Y<sub>2</sub>Au in Pnma, No. 62 by r²SCAN => formation energy from the elements -0.7 eV/atom
LaRhNiSnAs in P4/nmm, No. 129 by PET-OMat-S (machine-learned potential) => formation energy from the elements -0.8 eV/atom
Au<sub>2</sub>GaTe<sub>3</sub> in Cc, No. 9 by PET-OMAD-S (machine-learned potential) => formation energy from the elements -0.1 eV/atom
Ca2Pd3RhGe2P2 in C2 by GGA-PBEsol => formation energy from the elements -0.8 eV/atom
Ni<sub>10</sub>AlGaAs<sub>2</sub> in I4/mmm, No. 139 by MACE-MPA-0 (machine-learned potential) => formation energy from the elements -0.3 eV/atom
Pt2STe3 in C2/m, sheet, 1 layer by SevenNet-l3i5 (machine-learned potential) (remark: doubtful: it includes the strain energy of another functional's geometry) => formation energy from the elements -0.4 eV/atom
Hf<sub>3</sub>ZrNi<sub>6</sub> in Cm, No. 8 by r2SCAN+rVV10 => formation energy from the elements -0.4 eV/atom
Mo<sub>5</sub>S<sub>3</sub>Se<sub>7</sub> in Cm, No. 8, free-standing 2D crystal, 1-layer slab by PET-OMAD-S+D3(BJ) (machine-learned potential) => formation energy from the elements -0.7 eV/atom
C4Cu4N4S2SeTe in No. 8 by GGA-PBEsol => formation energy from the elements 0.3 eV/atom
Sc4AsSe4 in I4/m by GGA-PBEsol => formation energy from the elements -1.6 eV/atom
Ag<sub>8</sub>Al<sub>3</sub> in C2/m, No. 12 by r2SCAN+D3(BJ)-ATM+SOC (remark: doubtful: it includes the strain energy of another functional's geometry) => formation energy from the elements 0.0 eV/atom
Sc6ZnAl5 in Cmmm by r2SCAN+D3(BJ) => formation energy from the elements -0.5 eV/atom
Sr3CaZr4N8 in C2/m by MACE-MPA-0 (machine-learned potential) => formation energy from the elements -1.2 eV/atom
Hf<sub>4</sub>Ti<sub>3</sub>N<sub>7</sub> in R3m, No. 160 by r2SCAN+SOC (remark: doubtful: it includes the strain energy of another functional's geometry) => formation energy from the elements -1.9 eV/atom
AgTeF<sub>6</sub> in Fm-3m, No. 225 by HSE06 (remark: doubtful: it includes the strain energy of another functional's geometry) => formation energy from the elements -1.8 eV/atom
NiPdSn8 in C222 by GGA-PBEsol => formation energy from the elements -0.2 eV/atom
GeSe (germanium(II) selenide) in R-3m, No. 166, free-standing 2D crystal, 1-layer slab by TPSS (remark: doubtful: it includes the strain energy of another functional's geometry) => formation energy from the elements -0.2 eV/atom
Zr<sub>4</sub>As<sub>3</sub>N in Pm-3m, No. 221 by PET-OMAD-S (machine-learned potential) => formation energy from the elements -1.0 eV/atom
Ag<sub>2</sub>Te<sub>2</sub>Se in C2/m, No. 12 by HSE06 (remark: doubtful: it includes the strain energy of another functional's geometry) => formation energy from the elements 0.0 eV/atom
SrPb<sub>3</sub>V<sub>2</sub>O<sub>8</sub> in Amm2, No. 38 by r²SCAN => formation energy from the elements -2.1 eV/atom
ZrNiSi in I4/mmm, No. 139 by r²SCAN => formation energy from the elements -0.9 eV/atom
ZrNi<sub>3</sub>Ge<sub>2</sub> in P6<sub>3</sub>/mmc, No. 194 by r2SCAN+rVV10 (remark: doubtful: it includes the strain energy of another functional's geometry) => formation energy from the elements -0.5 eV/atom
Sc<sub>4</sub>BBr<sub>3</sub>Cl<sub>2</sub> in C2/m, No. 12 by MACE-MPA-0 (machine-learned potential) => formation energy from the elements -1.6 eV/atom
PdNiCu<sub>4</sub> in P4/mmm, No. 123 by WC (remark: doubtful: it includes the strain energy of another functional's geometry) => formation energy from the elements 0.0 eV/atom